compound	space group	system	functional	remark	result
Ti4Ru5Ga	P4/mmm	(110) surface, 8.6 Å film	HSE12s	-	computed band gap 0.00 eV
tetragonal Cr5Ir	P4/mmm	(110) surface, 6.0 Å slab	PBEsol	doubtful	surface energy 3.27 J/m2
trigonal FeO8RbS2	P-3	N_O center (4-fold site), 1/24 substitution	r2SCAN+rVV10	not the ground state	substitution energy 5.45 eV
Co2GaAl	Fm-3m	(110) surface, 4.0 Å film	r2SCAN+SOC	doubtful: it includes the strain energy of another functional's geometry	surface energy 1.93 J/m2
hexagonal AlCOY	P63mc	-	PBEsol	-	formation energy -1.69 eV/atom
Sc5SbSe4	C2/m	S substituting for Se (site 1 of 2), 1 in 12	r2SCAN+D3(BJ)+SOC	-	density of states within about 0.4 eV of the Fermi level 0.548 states/eV per atom
orthorhombic Ge4NiRu3Sr2	C222	-	r²SCAN	-	density of states within about 0.4 eV of the Fermi level 0.476 states/eV per atom
cubic CoHfMnNb	F-43m	(110) surface, 8.7 Å slab	optB88-vdW	doubtful	work function 3.97 eV
monoclinic BaPZn	C2/m	(100) surface, 11.4 Å slab	r2SCAN+SOC	-	surface energy 0.72 J/m2
NiBiSe	P213	(001) surface, 12.3 Å film	optB86b-vdW	doubtful: it includes the strain energy of another functional's geometry	surface energy 0.71 J/m2
hexagonal N3TiZr2	P-62c	-	PBEsol	-	formation energy -1.54 eV/atom
Zr6C3N2	C2/m	neutral N vacancy, 33-atom cell, from the pure elements	OFR2	doubtful: it includes the strain energy of another functional's geometry	formation energy 4.05 eV
orthorhombic As3BiPd4	Imm2	-	r2SCAN+SOC	-	density of states within about 0.2 eV of the Fermi level 0.419 states/eV per atom
β-Po	-	-	LDA	doubtful	density of states within about 0.2 eV of the Fermi level 0.562 states/eV per atom; mean Fermi velocity 16.53 10⁵ m/s
La2BiSbO8	C2	-	SevenNet-0+D3(BJ) (machine-learned potential)	-	formation energy -2.28 eV/atom
tetragonal Ag4HfZn5	P4/mmm	(110) surface, 8.7 Å slab	r²SCAN	-	mean distance to the nearest neighbour 2.700 Å; distance between the film's outermost nuclei 6.703 Å; shortest distance between two atoms 2.658 Å
tetragonal GaRu2W	P4/mmm	-	PBEsol	-	bulk modulus 278 GPa
hexagonal Ag3Mg3Pd2	P-62m	H_i^× center, calculated in a cell of 24 atoms	HSE06	-	density of states within about 0.4 eV of the Fermi level 0.271 states/eV per atom
monoclinic ordered Si0.5Ge2.5C2	Cm	-	PBEsol	-	formation energy 0.37 eV/atom
cubic perovskite FeO3Sr	Pm-3m	In_Fe center, 1/7 substitution	HSEsol	-	density of states within about 0.4 eV of the Fermi level 0.062 states/eV per atom; spin polarisation near the Fermi level 88.64 %; net spin moment of the cell 23 μB; largest spin moment on one atom 3.343 μB
orthorhombic O4Sn3	Pbam	(100) surface, 10.9 Å slab	PET-OMAD-S (machine-learned potential)	-	surface energy 0.27 J/m2
trigonal ordered Mg0.5Zn0.5S0.625Te0.375	P3m1	P_S center (site 3 of 5), 1/15 substitution	r²SCAN	-	lattice constant a 4.074 Å; lattice constant c 27.29 Å; mean distance from the doped site to its 4 nearest neighbours 2.368 Å; change in volume per atom -0.437 %
trigonal MgPtSc	P31m	Cd_Mg center, 1/9 substitution	PBEsol	-	density of states within about 0.4 eV of the Fermi level 0.749 states/eV per atom
monoclinic GaMn6V5	C2/m	Ta_V center (site 2 of 3), 1/10 substitution	r2SCAN+rVV10	doubtful: it includes the strain energy of another functional's geometry	substitution energy 0.82 eV